First-principles data

According to vdW-DF, Ti₃GaC [Pm3̄m] (+3% biaxial (001) strain at constant perpendicular cell length) has a D(E) averaged from about 0.2 eV below to about 0.2 eV above EF of 0.778 states/eV per atom, an E(ε) − E(0) of 27.91 meV atom⁻¹ and a mean biaxial stress (tension positive) of 9.116 GPa.
According to r²SCAN+rVV10, TaSn2S3Se3 [P3m1] (on the lattice of TaPt2S3Se3) has a D(E) averaged from about 0.2 eV below to about 0.2 eV above EF of 0.218 states/eV per atom.
At the vdW-DF-cx level, Ru₂CuAl₆ [C2/m] shows a D(E) averaged from about 0.2 eV below to about 0.2 eV above EF of 0.212 states/eV per atom.
At the SCAN level, ZrNbSi2Bi2 [P4mm] (remark: doubtful) shows a D(E) averaged from about 0.2 eV below to about 0.2 eV above EF of 0.305 states/eV per atom.